orthorhombic ordered Sn0.25Si0.75O2 [Immm, #71] | PBE | lowest zone-center optical phonon frequency (negative if imaginary) -125.2 cm⁻¹ | one-third of the trace of the high-frequency dielectric tensor 3.755
orthorhombic AlB7As8 [Fmm2, #42] | MACE-MPA-0+D3(BJ) (machine-learned potential) | lowest zone-center optical phonon frequency (negative if imaginary) -221.8 cm⁻¹